First-principles data

Calculations on a selenium substitutional on oxygen in monoclinic ZrO₂ (charge +3, spin 1/2, on the O site with 3 Zr at a mean 2.09 Å, about C1 symmetry, nucleus: Zr with 6 O at 2.03 to 2.33 Å and 1 Se at 2.98 Å, 2.98 Å from the atom with the most spin) with PBEsol on HSE06 geometries (remark: this charge is never the stable one) yield a CQ(⁹¹Zr) of -52.3 MHz and a site spin magnetisation (Voronoi-cell integration) of 0.050 electrons.